{"compound": "an isolated pair of neutral H and Ne atoms", "system": "lowest electronic state found, relative to the separate atoms", "method": "scalar-relativistic r2SCAN", "remark": "not checked against measurements", "interatomic potential energy U(r) at r = 1.2 Å [eV]": 1.830, "interatomic potential energy U(r) at r = 1.3 Å [eV]": 1.341, "interatomic potential energy U(r) at r = 1.4 Å [eV]": 0.975, "interatomic potential energy U(r) at r = 1.5 Å [eV]": 0.703, "interatomic potential energy U(r) at r = 1.6 Å [eV]": 0.503, "interatomic potential energy U(r) at r = 1.8 Å [eV]": 0.250}
{"compound": "neutral H atom interacting with a neutral La atom in vacuum", "system": "lowest electronic state found, relative to the separate atoms", "method": "scalar-relativistic ωB97M-V", "remark": "not checked against measurements", "interatomic potential energy U(r) at r = 0.25 Å [eV]": 746.0, "interatomic potential energy U(r) at r = 0.3 Å [eV]": 499.2, "interatomic potential energy U(r) at r = 0.35 Å [eV]": 348.0, "interatomic potential energy U(r) at r = 0.4 Å [eV]": 252.2, "interatomic potential energy U(r) at r = 0.45 Å [eV]": 188.8, "interatomic potential energy U(r) at r = 0.5 Å [eV]": 144.6}
{"compound": "neutral O atom interacting with a neutral La atom in vacuum", "system": "lowest electronic state found, relative to the separate atoms", "method": "scalar-relativistic CCSD(T)", "remark": "not checked against measurements", "interatomic potential energy U(r) at r = 1.4 Å [eV]": -1.307, "interatomic potential energy U(r) at r = 1.5 Å [eV]": -4.680}
{"compound": "neutral Cu atom interacting with a neutral La atom in vacuum", "system": "lowest electronic state found, relative to the separate atoms", "method": "scalar-relativistic r2SCAN", "remark": "not checked against measurements", "interatomic potential energy U(r) at r = 0.7 Å [eV]": 730.8, "interatomic potential energy U(r) at r = 0.8 Å [eV]": 430.1, "interatomic potential energy U(r) at r = 0.9 Å [eV]": 253.1}
{"compound": "neutral Zr atom interacting with a neutral Re atom in vacuum", "system": "lowest electronic state found, relative to the separate atoms", "method": "scalar-relativistic LDA", "remark": "not checked against measurements", "interatomic potential energy U(r) at r = 0.35 Å [eV]": 10068.9, "interatomic potential energy U(r) at r = 0.4 Å [eV]": 6910.4, "interatomic potential energy U(r) at r = 0.45 Å [eV]": 4846.3, "interatomic potential energy U(r) at r = 0.5 Å [eV]": 3417.9, "interatomic potential energy U(r) at r = 0.6 Å [eV]": 1802.3, "interatomic potential energy U(r) at r = 0.7 Å [eV]": 1027.1}
{"compound": "neutral Sc atom interacting with a neutral Kr atom in vacuum", "system": "lowest electronic state found, relative to the separate atoms", "method": "scalar-relativistic LDA", "remark": "not checked against measurements", "interatomic potential energy U(r) at r = 0.25 Å [eV]": 8150.0, "interatomic potential energy U(r) at r = 0.3 Å [eV]": 5327.7, "interatomic potential energy U(r) at r = 0.35 Å [eV]": 3696.5, "interatomic potential energy U(r) at r = 0.4 Å [eV]": 2600.6, "interatomic potential energy U(r) at r = 0.45 Å [eV]": 1827.8, "interatomic potential energy U(r) at r = 0.5 Å [eV]": 1323.8}
{"compound": "neutral F atom interacting with a neutral Zr atom in vacuum", "system": "lowest electronic state found, relative to the separate atoms", "method": "scalar-relativistic Hartree-Fock", "remark": "not checked against measurements", "interatomic potential energy U(r) at r = 0.15 Å [eV]": 11796.2, "interatomic potential energy U(r) at r = 0.2 Å [eV]": 6937.9, "interatomic potential energy U(r) at r = 0.25 Å [eV]": 4367.0, "interatomic potential energy U(r) at r = 0.3 Å [eV]": 2858.8, "interatomic potential energy U(r) at r = 0.35 Å [eV]": 1944.3, "interatomic potential energy U(r) at r = 0.4 Å [eV]": 1372.4}
{"compound": "neutral Be atom interacting with a neutral Ca atom in vacuum", "system": "lowest electronic state found, relative to the separate atoms", "method": "scalar-relativistic CCSD(T)", "remark": "not checked against measurements", "interatomic potential energy U(r) at r = 0.7 Å [eV]": 102.4, "interatomic potential energy U(r) at r = 0.8 Å [eV]": 67.22, "interatomic potential energy U(r) at r = 0.9 Å [eV]": 43.99, "interatomic potential energy U(r) at r = 1 Å [eV]": 29.22, "interatomic potential energy U(r) at r = 1.1 Å [eV]": 20.03, "interatomic potential energy U(r) at r = 2 Å [eV]": 2.659}